First-principles data

monoclinic zirconia (P21/c), +2% uniaxial strain along [001], other dimensions held / LDA / energy relative to the unstrained cell: 3.035 meV/atom / uniaxial stress, positive in tension: 5.064 GPa
Pb2ZrTiO6 (PZT 50/50) (Pmm2), +0.75% biaxial strain in the (010) plane / PBEsol / energy relative to the unstrained cell: 0.887 meV/atom / mean in-plane stress, positive in tension: 1.362 GPa